* HfTaSi(001) (space group I4/mmm), 14.5 Å thick film: r2SCAN surface energy 2.06 J/m2
* Np2Pt2In(100) (space group P4/mbm), 7.6 Å thick film: PBEsol surface energy 1.67 J/m2
* CoPd2(100) (space group C2/m), 19.4 Å thick film: r2SCAN surface energy 1.83 J/m2
* Ti5ZnSb2 (space group I4/mcm), (101) surface, 11.4 Å film: HSE06 (remark: doubtful: it includes the strain energy of another functional's geometry) surface energy 1.63 J/m2
* In2Au2Sn(10-11) (space group P-3m1), 10.1 Å thick film: MACE-MPA-0 (machine-learned potential) surface energy 0.48 J/m2
* Ba2Cu3O5(010) (space group Immm), 3.9 Å thick film: r²SCAN+rVV10 surface energy 0.87 J/m2
* WRuGe2(110) (space group Fm-3m), 6.5 Å thick film: PET-MAD-S 1.6 (machine-learned potential) surface energy 1.31 J/m2
* Ru5Rh (space group R32), (10-10) surface, 5.4 Å film: r2SCAN surface energy 3.45 J/m2
* Cu2HfS3(110) (space group C2/m), 7.2 Å thick film: SOGGA (remark: doubtful: it includes the strain energy of another functional's geometry) surface energy 0.66 J/m2
* RbCaCO3F(11-20) (space group P-6m2), 7.7 Å thick film: r2SCAN surface energy 0.51 J/m2
* VRh8(110) (space group I4/mmm), 11.3 Å thick film: HSE06 (remark: doubtful: it includes the strain energy of another functional's geometry) surface energy 2.46 J/m2
* Ti2Pt2GaSb(110) (space group I-42d), 8.6 Å thick film: PET-OMat-S+D3(BJ) (machine-learned potential) surface energy 2.12 J/m2
* SrCaNiZn(11-20) (space group R3m), 6.3 Å thick film: HSE06 (remark: doubtful: it includes the strain energy of another functional's geometry) surface energy 0.68 J/m2
* Sc2PAs(11-20) (space group R-3m), 7.5 Å thick film: MACE-MPA-0 (machine-learned potential) surface energy 1.36 J/m2
* CePdAl3(100) (space group I4mm), 6.4 Å thick film: MS-PBEl (remark: doubtful: it includes the strain energy of another functional's geometry) surface energy 1.45 J/m2
* NiAgCu5(11-20) (space group R3m), 3.9 Å thick film: r2SCAN surface energy 1.62 J/m2